Calculated properties

amorphous InGaZnO$_{4}$ with a low mass density of 5.24 g cm⁻³, O atom (bonded to 1 In, 1 Ga and 1 Zn; 3.04 Å from the defect) at an O vacancy (charge 0; the missing O was bonded to 2 Ga and 2 Zn; nearest metals Ga at 1.5 Å, Ga at 1.6 Å, Zn at 2.5 Å, Zn at 3.3 Å and Zn at 3.6 Å) by HSE06 on r2SCAN geometries (remark: such values missed their lab check; a learned potential made the glass) => ¹⁷O NMR quadrupolar coupling parameter C_Q -4.62 MHz